compound & theory & remark & thermochemical threshold energy at 0 K [eV] \\
\hline
electron-induced fragmentation of a free Zr(SH) molecule into a singly charged zirconium cation, neutral SH and 2 outgoing electrons & CCSD(T)//ωB97X-D3(BJ) & not checked against measurements; a ground state's spin is unsure; an atom's spin-orbit lowering may be too small; the neutral has a lower form & 9.94 \\